Calculated properties

orthorhombic ScGdS3 [#62]
functional: r²SCAN
square root of the per-axis mean-square displacement (MSD) of Gd at 0 K: 0.038 Å
square root of the per-axis mean-square displacement (MSD) of Sc at 0 K: 0.046 Å
square root of the per-axis mean-square displacement (MSD) of S at 0 K: 0.052 Å

triclinic TaCa4N4 [#2]
functional: r²SCAN
square root of the per-axis mean-square displacement (MSD) of Ca at 0 K: 0.048 Å
square root of the per-axis mean-square displacement (MSD) of Ta at 0 K: 0.028 Å
square root of the per-axis mean-square displacement (MSD) of N at 0 K: 0.059 Å

melilite-type Be2Gd2GeO7
functional: r²SCAN
square root of the per-axis mean-square displacement (MSD) of Gd at 0 K: 0.031 Å
square root of the per-axis mean-square displacement (MSD) of Be at 0 K: 0.057 Å
square root of the per-axis mean-square displacement (MSD) of Ge at 0 K: 0.033 Å
square root of the per-axis mean-square displacement (MSD) of O at 0 K: 0.054 Å

monoclinic BaSe2 (barium diselenide) [#15]
functional: r²SCAN+rVV10
square root of the per-axis mean-square displacement (MSD) of Ba at 0 K: 0.042 Å
square root of the per-axis mean-square displacement (MSD) of Se at 0 K: 0.050 Å

Pr3Si6N11 [P4bm]
functional: r²SCAN
square root of the per-axis mean-square displacement (MSD) of Pr at 0 K: 0.031 Å
square root of the per-axis mean-square displacement (MSD) of Si at 0 K: 0.038 Å
square root of the per-axis mean-square displacement (MSD) of N at 0 K: 0.052 Å

tetragonal Hf5BN4 [#87]
functional: r²SCAN
square root of the per-axis mean-square displacement (MSD) of Hf at 0 K: 0.027 Å
square root of the per-axis mean-square displacement (MSD) of B at 0 K: 0.050 Å
square root of the per-axis mean-square displacement (MSD) of N at 0 K: 0.051 Å

cubic Cu7Mn [#225]
functional: r²SCAN
square root of the per-axis mean-square displacement (MSD) of Mn at 0 K: 0.041 Å
square root of the per-axis mean-square displacement (MSD) of Cu at 0 K: 0.043 Å

Ba3Fe2SnO9 [P-3m1]
functional: r²SCAN+U
square root of the per-axis mean-square displacement (MSD) of Ba at 0 K: 0.033 Å
square root of the per-axis mean-square displacement (MSD) of Fe at 0 K: 0.038 Å
square root of the per-axis mean-square displacement (MSD) of Sn at 0 K: 0.029 Å
square root of the per-axis mean-square displacement (MSD) of O at 0 K: 0.063 Å

tetragonal MnSn2 (manganese distannide) [#140]
functional: r²SCAN
square root of the per-axis mean-square displacement (MSD) of Mn at 0 K: 0.046 Å
square root of the per-axis mean-square displacement (MSD) of Sn at 0 K: 0.042 Å

hexagonal TiMn3O8 [#186]
functional: r²SCAN+U
square root of the per-axis mean-square displacement (MSD) of Mn at 0 K: 0.035 Å
square root of the per-axis mean-square displacement (MSD) of Ti at 0 K: 0.039 Å
square root of the per-axis mean-square displacement (MSD) of O at 0 K: 0.051 Å

rhombohedral MnZr4P6O24 [#148]
functional: r²SCAN+U
square root of the per-axis mean-square displacement (MSD) of Mn at 0 K: 0.053 Å
square root of the per-axis mean-square displacement (MSD) of Zr at 0 K: 0.034 Å
square root of the per-axis mean-square displacement (MSD) of P at 0 K: 0.040 Å
square root of the per-axis mean-square displacement (MSD) of O at 0 K: 0.062 Å

monoclinic ZrRhCa2O6 [#14]
functional: r²SCAN
square root of the per-axis mean-square displacement (MSD) of Ca at 0 K: 0.049 Å
square root of the per-axis mean-square displacement (MSD) of Rh at 0 K: 0.028 Å
square root of the per-axis mean-square displacement (MSD) of Zr at 0 K: 0.032 Å
square root of the per-axis mean-square displacement (MSD) of O at 0 K: 0.057 Å

monoclinic AlLiB2O5 [#15]
functional: r²SCAN
square root of the per-axis mean-square displacement (MSD) of Li at 0 K: 0.089 Å
square root of the per-axis mean-square displacement (MSD) of Al at 0 K: 0.047 Å
square root of the per-axis mean-square displacement (MSD) of B at 0 K: 0.056 Å
square root of the per-axis mean-square displacement (MSD) of O at 0 K: 0.062 Å

cubic V4GaS8 [#216]
functional: r²SCAN
square root of the per-axis mean-square displacement (MSD) of Ga at 0 K: 0.040 Å
square root of the per-axis mean-square displacement (MSD) of V at 0 K: 0.043 Å
square root of the per-axis mean-square displacement (MSD) of S at 0 K: 0.048 Å

tetragonal Bi2PtFeHf2 [#122]
functional: r²SCAN
square root of the per-axis mean-square displacement (MSD) of Hf at 0 K: 0.030 Å
square root of the per-axis mean-square displacement (MSD) of Fe at 0 K: 0.039 Å
square root of the per-axis mean-square displacement (MSD) of Pt at 0 K: 0.029 Å
square root of the per-axis mean-square displacement (MSD) of Bi at 0 K: 0.029 Å

hexagonal Rh6MgAs4 [#187]
functional: r²SCAN
square root of the per-axis mean-square displacement (MSD) of Mg at 0 K: 0.070 Å
square root of the per-axis mean-square displacement (MSD) of Rh at 0 K: 0.037 Å
square root of the per-axis mean-square displacement (MSD) of As at 0 K: 0.037 Å

monazite-type calcium selenate
functional: r²SCAN
square root of the per-axis mean-square displacement (MSD) of Ca at 0 K: 0.051 Å
square root of the per-axis mean-square displacement (MSD) of Se at 0 K: 0.037 Å
square root of the per-axis mean-square displacement (MSD) of O at 0 K: 0.064 Å

cubic SnCr4S8 [#216]
functional: r²SCAN
square root of the per-axis mean-square displacement (MSD) of Cr at 0 K: 0.043 Å
square root of the per-axis mean-square displacement (MSD) of Sn at 0 K: 0.036 Å
square root of the per-axis mean-square displacement (MSD) of S at 0 K: 0.049 Å

orthorhombic MgTi2O5 (magnesium dititanate) [#36]
functional: r²SCAN
square root of the per-axis mean-square displacement (MSD) of Mg at 0 K: 0.050 Å
square root of the per-axis mean-square displacement (MSD) of Ti at 0 K: 0.039 Å
square root of the per-axis mean-square displacement (MSD) of O at 0 K: 0.056 Å

CaNi2TeO6 [R3]
functional: r²SCAN+U
square root of the per-axis mean-square displacement (MSD) of Ca at 0 K: 0.045 Å
square root of the per-axis mean-square displacement (MSD) of Ni at 0 K: 0.040 Å
square root of the per-axis mean-square displacement (MSD) of Te at 0 K: 0.028 Å
square root of the per-axis mean-square displacement (MSD) of O at 0 K: 0.054 Å

monoclinic FeSeO3F [#14]
functional: r²SCAN+U
square root of the per-axis mean-square displacement (MSD) of Fe at 0 K: 0.041 Å
square root of the per-axis mean-square displacement (MSD) of Se at 0 K: 0.039 Å
square root of the per-axis mean-square displacement (MSD) of O at 0 K: 0.061 Å
square root of the per-axis mean-square displacement (MSD) of F at 0 K: 0.061 Å

tetragonal SnIn2S [#122]
functional: r²SCAN+rVV10
square root of the per-axis mean-square displacement (MSD) of In at 0 K: 0.046 Å
square root of the per-axis mean-square displacement (MSD) of Sn at 0 K: 0.044 Å
square root of the per-axis mean-square displacement (MSD) of S at 0 K: 0.055 Å

monoclinic MnRb3O3 [#14]
functional: r²SCAN+U
square root of the per-axis mean-square displacement (MSD) of Rb at 0 K: 0.051 Å
square root of the per-axis mean-square displacement (MSD) of Mn at 0 K: 0.044 Å
square root of the per-axis mean-square displacement (MSD) of O at 0 K: 0.067 Å

rhombohedral ZrMgBi2O6 [#146]
functional: r²SCAN
square root of the per-axis mean-square displacement (MSD) of Bi at 0 K: 0.033 Å
square root of the per-axis mean-square displacement (MSD) of Mg at 0 K: 0.051 Å
square root of the per-axis mean-square displacement (MSD) of Zr at 0 K: 0.034 Å
square root of the per-axis mean-square displacement (MSD) of O at 0 K: 0.059 Å

monoclinic NbFeTe3 [#11]
functional: r²SCAN+rVV10
square root of the per-axis mean-square displacement (MSD) of Fe at 0 K: 0.045 Å
square root of the per-axis mean-square displacement (MSD) of Nb at 0 K: 0.038 Å
square root of the per-axis mean-square displacement (MSD) of Te at 0 K: 0.038 Å

rhombohedral SnInCo3S2 [#166]
functional: r²SCAN
square root of the per-axis mean-square displacement (MSD) of Co at 0 K: 0.040 Å
square root of the per-axis mean-square displacement (MSD) of In at 0 K: 0.039 Å
square root of the per-axis mean-square displacement (MSD) of Sn at 0 K: 0.039 Å
square root of the per-axis mean-square displacement (MSD) of S at 0 K: 0.045 Å

B1 sodium iodide
functional: r²SCAN+rVV10
square root of the per-axis mean-square displacement (MSD) of Na at 0 K: 0.079 Å
square root of the per-axis mean-square displacement (MSD) of I at 0 K: 0.049 Å

rhombohedral double perovskite OsCrSr2O6
functional: r²SCAN+U
square root of the per-axis mean-square displacement (MSD) of Sr at 0 K: 0.040 Å
square root of the per-axis mean-square displacement (MSD) of Cr at 0 K: 0.035 Å
square root of the per-axis mean-square displacement (MSD) of Os at 0 K: 0.024 Å
square root of the per-axis mean-square displacement (MSD) of O at 0 K: 0.058 Å

cubic Zn2TiO4 (zinc orthotitanate) [#227]
functional: r²SCAN
square root of the per-axis mean-square displacement (MSD) of Zn at 0 K: 0.041 Å
square root of the per-axis mean-square displacement (MSD) of Ti at 0 K: 0.038 Å
square root of the per-axis mean-square displacement (MSD) of O at 0 K: 0.056 Å

monoclinic MnCa2SbO6 [#11]
functional: r²SCAN+U
square root of the per-axis mean-square displacement (MSD) of Ca at 0 K: 0.048 Å
square root of the per-axis mean-square displacement (MSD) of Mn at 0 K: 0.038 Å
square root of the per-axis mean-square displacement (MSD) of Sb at 0 K: 0.028 Å
square root of the per-axis mean-square displacement (MSD) of O at 0 K: 0.057 Å

tetragonal Zn2AgBO4 [#121]
functional: r²SCAN
square root of the per-axis mean-square displacement (MSD) of Ag at 0 K: 0.044 Å
square root of the per-axis mean-square displacement (MSD) of Zn at 0 K: 0.043 Å
square root of the per-axis mean-square displacement (MSD) of B at 0 K: 0.051 Å
square root of the per-axis mean-square displacement (MSD) of O at 0 K: 0.054 Å

CsCl-type TlLa
functional: r²SCAN
square root of the per-axis mean-square displacement (MSD) of La at 0 K: 0.044 Å
square root of the per-axis mean-square displacement (MSD) of Tl at 0 K: 0.044 Å